Simulation summary

We ran r²SCAN ΔSCF on a complex of a carbon-on-silicon substitution and a phosphorus-on-silicon substitution in quartz (silica) [P3221] (charge +1, atom: P with 4 O at 1.47 to 1.58 Å, part of the defect) (remark: such values missed their lab check, which had only other elements) and found that its core-level P 2p binding-energy shift (relative to P on Si's site at charge +1) is -1.78 eV, its initial-state part of the P 2p shift (relative to P on Si's site at charge +1) is -1.78 eV and its final-state (screening) part of the P 2p shift (relative to P on Si's site at charge +1) is 0.00 eV.
We ran r²SCAN ΔSCF on P on Si's site next to interstitial N in 4H-SiC [P63mc] (4H polytype, charge 0, on the Si site with 4 C at 1.89 to 1.90 Å, atom: P with 1 N at 1.57 Å and 3 C at 1.79 to 1.81 Å, part of the defect) (remark: such values missed their lab check, which had only other elements) and found that its core-level P 2p binding-energy shift (relative to P on Si's site at charge +1) is -0.84 eV, its initial-state part of the P 2p shift (relative to P on Si's site at charge +1) is -0.90 eV and its final-state (screening) part of the P 2p shift (relative to P on Si's site at charge +1) is 0.06 eV.